Computed values

Formula	Space group	System	Functional	Remark	Result
orthorhombic ordered Hf<sub>0.5</sub>Zr<sub>0.5</sub>O<sub>2</sub>	No. 65	Bi<sub>Zr</sub> defect, 1 out of 4	PBE	doubtful	net spin magnetisation per cell 0.500 Bohr magnetons; highest spin magnetic moment among all atomic sites 0.166 Bohr magnetons
Na2HgSI	P4/mmm	-	r²SCAN	-	G<sub>VRH</sub> 9.43 GPa; Young's modulus E in the Hill approximation 24.92 GPa
hexagonal TaWSe<sub>4</sub> (tantalum tungsten selenide)	No. 187	-	RPBE	-	N(E) within ~0.4 eV of E<sub>F</sub> 0.362 states/eV per atom
tetragonal NbNiAl<sub>2</sub> intermetallic	No. 119	-	MACE-MPA-0 (machine-learned potential)	without LO-TO splitting	highest phonon wavenumber at q = 0 (without LO–TO splitting) 354 cm^-1